Calculated properties

We ran PBEsol on ordered Mg$_{0.5}$Cd$_{0.5}$Te (Pmn2$_{1}$, no. 31) and found that its calculated minimum direct band gap is 1.424 eV.

When BaCu2O2 (I41/amd) is calculated with r²SCAN0, the calculated width of the largest electronic gap close to E$_{F}$ is 3.530 eV and the calculated energy gap between occupied and unoccupied states is 3.530 eV.